Simulation summary

Within PBEsol on rescaled r2SCAN geometries, one helium atom introduced into the amorphous WN structure (in one cell, at the most stable site, with nearby atoms N 2.33, N 2.40, N 2.44, W 2.45, N 2.48, N 2.60, N 2.63, N 2.64, W 2.93, W 2.98, W 3.07, W 3.07, W 3.12 Å away, without zero-point energy) (remark: not checked against measurements; a learned potential made the glass) is found to have a dissolution energy at the most stable site per atom, from He gas of 0.52 eV.
An O atom (neighbours Ga at 1.86 Å (which has 3 O), Ga at 1.90 Å (4 O), In at 2.48 Å (5 O); 3.23 Å from the defect) at an O vacancy holding one H (charge 0; as H on metal; the missing O was bonded to 1 In, 2 Ga and 1 Zn; nearest metals Ga at 1.9 Å, Zn at 2.1 Å, Ga at 2.5 Å, In at 2.7 Å and Ga at 3.3 Å) in amorphous In-Ga-Zn-O (In:Ga:Zn = 2:3:1) was studied in DFT (r2SCAN) (remark: a learned potential made the glass; it may ionize in a larger cell; this form is never the stable one in HSE06), where its s contribution to the local spin moment in the PAW sphere equals 0.011 electrons and its l = 1 projected spin population in the atom's PAW augmentation sphere equals 0.063 electrons.
Within rev-vdW-DF2, solid C7H20BNOSi (SMILES [BH3-][N+]1([Si](C)(C)C)CCOCC1) (molecular crystal, space group P21/c, 4 formula units per primitive cell) (remark: this method missed its lab check on differences between like compounds) is found to have a zero-point energy contribution to the sublimation enthalpy of -4.0 kJ/mol.
The reaction Al-N + H2S → Al-SH + H-N of one molecule with one Al-N bond in amorphous phase of AlN (at one 1.9 Å bond picked as typical, with the attacked Al bonded to 4 N, and the leaving N to 4 Al at angles of 112°, 116° and 121° to the bond) was studied in r2SCAN+rVV10 (remark: this method missed its lab check on reaction energies; a learned potential made the glass; other bonds change too; the search is unsure in glasses with a metal; the molecule falls apart with no barrier; the attacked bond doesn't fully break), where its reaction energy relative to the gas-phase molecule and the pristine glass (negative = exothermic) equals 3.63 eV.
polar orthorhombic (Pca21) Hf₀.₇₅Zr₀.₂₅O₂ with Ca on 6.25% of the cation sites and compensating vacancies on 3.12% of the O sites (stress-free, one quasi-random Hf23Zr7Ca2O62 cell, single domain, axis 1 the long one and 3 along the polarization as counted from fluorite) was studied in hybrid DFT (HSE06) (remark: not checked against measurements), where its elastic constant C11 equals 343 GPa, its elastic constant C22 equals 382 GPa, its elastic constant C33 equals 387 GPa, its elastic constant C23 equals 127 GPa, its elastic constant C13 equals 106 GPa and its elastic constant C12 equals 135 GPa.
One impact of a neutral 25 eV F atom on bare monoclinic HfO2(-111) (incident along the normal, on a line that passes 0.80 Å from O 1.2 Å below the top and 1.59 Å from Hf 1.2 Å below the top, slab at 0 K) was studied in PBEsol on r2SCAN geometries (remark: not checked against measurements; one trajectory, not a mean), where its ΔE_lasting = E(relaxed slab with F) + E(whatever left it, at rest) − E(untouched slab) − E(free F) equals -1.65 eV.
the cleavage of the Si–Si bond in the Si cluster model SiH₂(SiH₃)-SiH₃ by aqueous F⁻ (4 further explicit waters, etchant at 1 mol/L, associative path) was studied in ωB97M-V/C-PCM//B3LYP-D4 (remark: this method missed its lab check), where its Gibbs free energy barrier at 25 °C (largest rise from the reactants or any preceding minimum) equals 104.0 kJ/mol and its log10 of the Eyring rate constant per bond (s⁻¹) at 25 °C and 1 M etchant equals -5.4.
Within rev-vdW-DF2, an ordered monolayer of the amine C18H39N (R-NH2 → RNH2*, R = octadecyl) on pristine (110) surface of rutile TiO₂ (5.23 molecules per nm², 2 per cell) (remark: not checked against measurements; sensitive to the slab's thickness; not every molecule is bonded to the surface) is found to have an average reaction energy per adsorbate (uncoated surface and gas as reference, negative = favourable) of -2.42 eV and an area-normalised energy of reaction between the uncoated substrate and the vapour (negative when exothermic) of -12.7 eV/nm².